Simulation summary

* GaScCu$_{2}$Se$_{4}$ (#121): DFT (PBEsol) (remark: without LO-TO splitting) highest phonon wavenumber at q = 0 (without LO–TO splitting) 271 cm^-1
* InAl$_{2}$Y$_{6}$Ag$_{3}$ (#71): DFT (PBEsol) (remark: without LO-TO splitting) highest phonon wavenumber at q = 0 (without LO–TO splitting) 241 cm^-1
* NiTiZr$_{2}$ (#123): hybrid DFT (HSE06) (remark: without LO-TO splitting) highest phonon wavenumber at q = 0 (without LO–TO splitting) 244 cm^-1
* SnLaRbBr$_{6}$ (#149), +2% equibiaxial strain in (11$\bar{2}$0), other strain components zero: DFT (PBEsol) (remark: without LO-TO splitting) highest phonon wavenumber at q = 0 (without LO–TO splitting) 162 cm^-1
* LaCsS$_{2}$ (#194), same cell size and shape as CsTbS$_{2}$: DFT (r2SCAN) (remark: without LO-TO splitting) highest phonon wavenumber at q = 0 (without LO–TO splitting) 305 cm^-1
* Ga$_{2}$In$_{2}$AsP$_{2}$Sb (#3), (100) in-plane biaxial strain of -2%: DFT (r2SCAN) (remark: without LO-TO splitting) highest phonon wavenumber at q = 0 (without LO–TO splitting) 322 cm^-1
* Ga3Al2N3P2 (R3m): DFT (r2SCAN) (remark: without LO-TO splitting) highest phonon wavenumber at q = 0 (without LO–TO splitting) 730 cm^-1
* InCuNiZr (#216): hybrid DFT (HSE06) (remark: without LO-TO splitting) highest phonon wavenumber at q = 0 (without LO–TO splitting) 199 cm^-1
* HfSc$_{2}$N$_{2}$ (#166): DFT-LDA (remark: without LO-TO splitting) highest phonon wavenumber at q = 0 (without LO–TO splitting) 547 cm^-1
* Ga$_{3}$AuSr (#107): DFT (PBEsol) (remark: without LO-TO splitting) highest phonon wavenumber at q = 0 (without LO–TO splitting) 202 cm^-1
* Ru$_{2}$NbCN$_{2}$ (#38): DFT (PBEsol) (remark: without LO-TO splitting) highest phonon wavenumber at q = 0 (without LO–TO splitting) 604 cm^-1
* AuLaS$_{2}$ (#51): hybrid DFT (HSE06) (remark: without LO-TO splitting) highest phonon wavenumber at q = 0 (without LO–TO splitting) 345 cm^-1
* Sn$_{2}$RhRuBa$_{2}$ (#115): PET-MAD-S 1.6 (machine-learned potential) (remark: without LO-TO splitting) highest phonon wavenumber at q = 0 (without LO–TO splitting) 192 cm^-1
* Ba4Ag (Pm-3m): SG4 (remark: without LO-TO splitting) highest phonon wavenumber at q = 0 (without LO–TO splitting) 111 cm^-1
* TlAsSe2 (R3m), on the lattice of TlAsTe2: MACE-MPA-0 (machine-learned potential) (remark: without LO-TO splitting) highest phonon wavenumber at q = 0 (without LO–TO splitting) 201 cm^-1
* chalcopyrite InAgS$_{2}$: DFT (r2SCAN) (remark: without LO-TO splitting) highest phonon wavenumber at q = 0 (without LO–TO splitting) 324 cm^-1